Simulation summary

BiGeTe3 (R-3, No. 148) by r2SCAN+rVV10 (remark: no self-trapped carrier was found) => hole self-trapping energy 0.00 eV
Ti5N2 (C2/c) by DFT (LDA) => shear modulus 99 GPa, Young's modulus 253 GPa
Ti2S (Pnnm, No. 58), carbon interstitial defect (C_{i}) by DFT-r2SCAN => binding energy of one added C atom 1.70 eV, volume that one added C atom takes up 4.4 Å³, change of the cell's net moment with one C atom added 0.00 μB
TaZrN (P4/nmm, No. 129) by DFT-r2SCAN => shear modulus 104 GPa, Young's modulus 271 GPa